Within r²SCAN, monoclinic SbO2F in C2/c is found to have a root mean square displacement (RMSD) of Sb along the crystallographic a axis at 298 K of 0.063 Å, an rms vibrational amplitude of Sb in the b direction at 298 K of 0.058 Å, an rms displacement of Sb along c at 298 K of 0.054 Å, a root mean square displacement (RMSD) of O along the crystallographic a axis at 298 K of 0.091 Å, an rms vibrational amplitude of O in the b direction at 298 K of 0.077 Å and an rms displacement of O along c at 298 K of 0.072 Å. Ba2Ti6O13 in C2/m was studied in r²SCAN+U, where its root mean square displacement (RMSD) of Ba along the crystallographic a axis at 298 K equals 0.091 Å, its rms vibrational amplitude of Ba in the b direction at 298 K equals 0.075 Å, its rms displacement of Ba along c at 298 K equals 0.104 Å, its root mean square displacement (RMSD) of Ti along the crystallographic a axis at 298 K equals 0.069 Å, its rms vibrational amplitude of Ti in the b direction at 298 K equals 0.064 Å and its rms displacement of Ti along c at 298 K equals 0.063 Å. tetragonal CaMg2MnSe4 in I4/mmm was studied in r²SCAN, where its rms displacement of Ca along c at 298 K equals 0.100 Å, its root mean square atomic displacement (Ca, ⊥ c, 298 K) equals 0.090 Å, its rms displacement of Mg along c at 298 K equals 0.112 Å, its root mean square atomic displacement (Mg, ⊥ c, 298 K) equals 0.126 Å, its rms displacement of Mn along c at 298 K equals 0.094 Å and its root mean square atomic displacement (Mn, ⊥ c, 298 K) equals 0.137 Å. BaSrLaWO6 in P-1 was studied in r²SCAN+U, where its root mean square displacement (RMSD) of La along the crystallographic a axis at 298 K equals 0.079 Å, its rms vibrational amplitude of La in the b direction at 298 K equals 0.075 Å, its rms displacement of La along c at 298 K equals 0.076 Å, its root mean square displacement (RMSD) of W along the crystallographic a axis at 298 K equals 0.063 Å, its rms vibrational amplitude of W in the b direction at 298 K equals 0.061 Å and its rms displacement of W along c at 298 K equals 0.063 Å. Within r²SCAN, monoclinic Mg3Ta2O8 in C2/c is found to have a root mean square displacement (RMSD) of Mg along the crystallographic a axis at 298 K of 0.080 Å, an rms vibrational amplitude of Mg in the b direction at 298 K of 0.090 Å, an rms displacement of Mg along c at 298 K of 0.098 Å, a root mean square displacement (RMSD) of Ta along the crystallographic a axis at 298 K of 0.067 Å, an rms vibrational amplitude of Ta in the b direction at 298 K of 0.073 Å and an rms displacement of Ta along c at 298 K of 0.065 Å. Within r²SCAN, ScAlWO6 in P-31c is found to have an rms displacement of O along c at 298 K of 0.072 Å and a root mean square atomic displacement (O, ⊥ c, 298 K) of 0.068 Å. orthorhombic iron disilicide was studied in r²SCAN, where its root mean square displacement (RMSD) of Fe along the crystallographic a axis at 298 K equals 0.051 Å, its rms vibrational amplitude of Fe in the b direction at 298 K equals 0.049 Å, its rms displacement of Fe along c at 298 K equals 0.049 Å, its root mean square displacement (RMSD) of Si along the crystallographic a axis at 298 K equals 0.058 Å, its rms vibrational amplitude of Si in the b direction at 298 K equals 0.058 Å and its rms displacement of Si along c at 298 K equals 0.058 Å. rhombohedral SrMn2(PO4)2 in R-3 was studied in r²SCAN+U, where its rms displacement of Sr along c at 298 K equals 0.097 Å, its root mean square atomic displacement (Sr, ⊥ c, 298 K) equals 0.124 Å, its rms displacement of Mn along c at 298 K equals 0.105 Å, its root mean square atomic displacement (Mn, ⊥ c, 298 K) equals 0.079 Å, its rms displacement of P along c at 298 K equals 0.081 Å and its root mean square atomic displacement (P, ⊥ c, 298 K) equals 0.068 Å. Within r²SCAN+U, MgNi2F6 in P-31m is found to have an rms displacement of Mg along c at 298 K of 0.074 Å, a root mean square atomic displacement (Mg, ⊥ c, 298 K) of 0.077 Å, an rms displacement of Ni along c at 298 K of 0.081 Å, a root mean square atomic displacement (Ni, ⊥ c, 298 K) of 0.070 Å, an rms displacement of F along c at 298 K of 0.093 Å and a root mean square atomic displacement (F, ⊥ c, 298 K) of 0.088 Å. Within r²SCAN+U, rhombohedral AlCrO3 in R-3 is found to have an rms displacement of Al along c at 298 K of 0.056 Å, a root mean square atomic displacement (Al, ⊥ c, 298 K) of 0.054 Å, an rms displacement of Cr along c at 298 K of 0.050 Å, a root mean square atomic displacement (Cr, ⊥ c, 298 K) of 0.050 Å, an rms displacement of O along c at 298 K of 0.062 Å and a root mean square atomic displacement (O, ⊥ c, 298 K) of 0.058 Å. orthorhombic Zn2NI in Pnma was studied in r²SCAN, where its root mean square displacement (RMSD) of I along the crystallographic a axis at 298 K equals 0.114 Å, its rms vibrational amplitude of I in the b direction at 298 K equals 0.131 Å and its rms displacement of I along c at 298 K equals 0.125 Å. Within r²SCAN, tetragonal SrAc2H4S2 in I4/mmm is found to have an rms displacement of Sr along c at 298 K of 0.109 Å, a root mean square atomic displacement (Sr, ⊥ c, 298 K) of 0.088 Å, an rms displacement of Ac along c at 298 K of 0.083 Å, a root mean square atomic displacement (Ac, ⊥ c, 298 K) of 0.073 Å, an rms displacement of H along c at 298 K of 0.154 Å and a root mean square atomic displacement (H, ⊥ c, 298 K) of 0.164 Å. Within r²SCAN+U, triclinic LaNiO2(O2) in P-1 is found to have a root mean square displacement (RMSD) of O along the crystallographic a axis at 298 K of 0.096 Å, an rms vibrational amplitude of O in the b direction at 298 K of 0.104 Å and an rms displacement of O along c at 298 K of 0.091 Å. monoclinic CsTiI3 in C2/c was studied in r²SCAN+U+rVV10, where its root mean square displacement (RMSD) of Cs along the crystallographic a axis at 298 K equals 0.199 Å, its rms vibrational amplitude of Cs in the b direction at 298 K equals 0.199 Å, its rms displacement of Cs along c at 298 K equals 0.223 Å, its root mean square displacement (RMSD) of Ti along the crystallographic a axis at 298 K equals 0.139 Å, its rms vibrational amplitude of Ti in the b direction at 298 K equals 0.137 Å and its rms displacement of Ti along c at 298 K equals 0.167 Å. Ca2Ru2O7 in Ima2 was studied in r²SCAN, where its root mean square displacement (RMSD) of O along the crystallographic a axis at 298 K equals 0.090 Å, its rms vibrational amplitude of O in the b direction at 298 K equals 0.091 Å and its rms displacement of O along c at 298 K equals 0.080 Å. orthorhombic CaNbO3 was studied in r²SCAN, where its root mean square displacement (RMSD) of O along the crystallographic a axis at 298 K equals 0.081 Å, its rms vibrational amplitude of O in the b direction at 298 K equals 0.081 Å and its rms displacement of O along c at 298 K equals 0.081 Å. Within r²SCAN+U, triclinic Ba2Ni7F18 in P-1 is found to have a root mean square displacement (RMSD) of F along the crystallographic a axis at 298 K of 0.098 Å, an rms vibrational amplitude of F in the b direction at 298 K of 0.100 Å and an rms displacement of F along c at 298 K of 0.098 Å. LaIn(AsO4)2 in I-4 was studied in r²SCAN, where its rms displacement of La along c at 298 K equals 0.074 Å, its root mean square atomic displacement (La, ⊥ c, 298 K) equals 0.073 Å, its rms displacement of In along c at 298 K equals 0.097 Å, its root mean square atomic displacement (In, ⊥ c, 298 K) equals 0.082 Å, its rms displacement of As along c at 298 K equals 0.088 Å and its root mean square atomic displacement (As, ⊥ c, 298 K) equals 0.065 Å. Within r²SCAN, trigonal SrAlIO6 in P-31c is found to have an rms displacement of O along c at 298 K of 0.089 Å and a root mean square atomic displacement (O, ⊥ c, 298 K) of 0.081 Å. Within r²SCAN, rhombohedral Sr6YRh(BO3)6 in R-3 is found to have an rms displacement of B along c at 298 K of 0.073 Å, a root mean square atomic displacement (B, ⊥ c, 298 K) of 0.078 Å, an rms displacement of O along c at 298 K of 0.084 Å and a root mean square atomic displacement (O, ⊥ c, 298 K) of 0.095 Å. tetragonal CuIn4AlSe8 in P-42m was studied in r²SCAN+rVV10, where its rms displacement of Cu along c at 298 K equals 0.149 Å, its root mean square atomic displacement (Cu, ⊥ c, 298 K) equals 0.164 Å, its rms displacement of In along c at 298 K equals 0.121 Å, its root mean square atomic displacement (In, ⊥ c, 298 K) equals 0.113 Å, its rms displacement of Al along c at 298 K equals 0.102 Å and its root mean square atomic displacement (Al, ⊥ c, 298 K) equals 0.116 Å. trigonal Mg2Ga2Se4S in P-3m1 was studied in r²SCAN+rVV10, where its rms displacement of Mg along c at 298 K equals 0.117 Å, its root mean square atomic displacement (Mg, ⊥ c, 298 K) equals 0.118 Å, its rms displacement of Ga along c at 298 K equals 0.109 Å, its root mean square atomic displacement (Ga, ⊥ c, 298 K) equals 0.103 Å, its rms displacement of Se along c at 298 K equals 0.105 Å and its root mean square atomic displacement (Se, ⊥ c, 298 K) equals 0.105 Å. Within r²SCAN, hexagonal Ho3CuGeS7 in P63 is found to have an rms displacement of S along c at 298 K of 0.095 Å and a root mean square atomic displacement (S, ⊥ c, 298 K) of 0.086 Å. wurtzite-stannite copper cadmium germanium selenide was studied in r²SCAN, where its root mean square displacement (RMSD) of Cu along the crystallographic a axis at 298 K equals 0.136 Å, its rms vibrational amplitude of Cu in the b direction at 298 K equals 0.141 Å, its rms displacement of Cu along c at 298 K equals 0.132 Å, its root mean square displacement (RMSD) of Cd along the crystallographic a axis at 298 K equals 0.132 Å, its rms vibrational amplitude of Cd in the b direction at 298 K equals 0.138 Å and its rms displacement of Cd along c at 298 K equals 0.128 Å.